We ran rev-vdW-DF2//r2SCAN+rVV10 on the reaction Si(SiH3)4(g) → Si(SiH3)3* + SiH3* (dissociative adsorption) at two bonded surface atoms (bare Si and bare Si) on otherwise H-covered Si(110) (1.25 nm² cell) (remark: not checked against measurements) and found that its binding energy of the reactant to the surface (negative if bound) is -0.74 eV and its E(product) − E(separated reactants) is -2.22 eV.
When the reaction Ge-H* + SiH3(NiPr2) → Ge-NiPr2* + SiH4 (ligand's swap with surface hydrogen) on H-saturated Ge(100)-(2×1) dimer surface, one H per dimer atom (1.28 nm² cell) is calculated with RPBE//r2SCAN+rVV10 (remark: not checked against measurements), the E_ads of the unreacted molecule (negative = bound) is 0.44 eV, the reaction energy ΔE, separated reactants → separated products is 1.20 eV, the reaction energy at the most stable site found, from separated reactants to separated products is 0.86 eV, the product-complex energy relative to the separated reactants (products adsorbed, not yet desorbed) is 1.42 eV and the E_des of the gaseous product is -0.22 eV.
We ran rev-vdW-DF2//r2SCAN+rVV10 on the etch step (*O)2SiCl2 + HCl(g) → (*O)SiCl3 + *OH (HCl breaking the Si-O back bond) on α-quartz SiO2(0001) with 9.7 geminal silanols per nm² (1.44 nm² cell) (remark: not checked against measurements) and found that its adsorption energy ΔE_ads of the unreacted species (more negative = more strongly bound) is -0.26 eV, its energy change on forming the product from the separated reactants is 0.85 eV and its reaction energy from separated reactants to product at the most favorable site found is 0.21 eV.
We ran rev-vdW-DF2//r2SCAN+rVV10 on the ligand transfer F* + Zn(C2H5)2 → C2H5* + ZnF(C2H5), which hands C2H5 to a top Al atom (originally bonded to 2 O and 2 F) on amorphous Al2O3 with 7.2 F per nm² (1.11 nm² cell) (remark: not checked against measurements; one patch of a glass that a learned potential made; the surface is metastable, as it has a lower form) and found that its adsorption energy E_ads prior to reaction, with negative values for exothermic adsorption is -0.61 eV, its overall reaction energy, separated reactants to separated products is 0.57 eV, its final-state energy before desorption, relative to the separated reactants is -0.37 eV and its desorption energy (E_des) of the gas-phase product is 0.95 eV.
When the reaction N-H* + Si(OMe)4 → N-Si(OMe)3* + MeOH (first ligand exchange) on β-phase Si3N4(0001) at coverages of 6.0 NH2 nm⁻² and 6.0 NH nm⁻² (1.50 nm² cell) is calculated with RPBE//r2SCAN+rVV10 (remark: not checked against measurements), the binding energy of the reactant to the surface (negative if bound) is 0.25 eV, the overall reaction energy ΔE (isolated reactants → isolated products) is 0.72 eV, the reaction energy from separated reactants to separated products at the most favorable site found is 0.66 eV, the reaction energy ΔE from non-interacting reactants to adsorbed products, desorption not included is 1.13 eV and the desorption energy E_des of the gaseous product is -0.40 eV.
When the reaction NH3(g) + C2H5* → NH2* + C2H6(g) (exchange with a surface group; the molecule's H atom bonds to the surface group's C atom, and the rest of the molecule stays on the surface) at a surface Ga atom on otherwise unpassivated GaN(10-10) surface (a neighbouring N bears H, 1.32 nm² cell) is calculated with HSE06-D3(BJ)//r2SCAN+rVV10 (remark: not checked against measurements), the E_ads of the unreacted molecule (negative = bound) is -1.67 eV, the reaction energy ΔE, separated reactants → separated products is -0.32 eV and the product-complex energy relative to the separated reactants (products adsorbed, not yet desorbed) is -0.22 eV.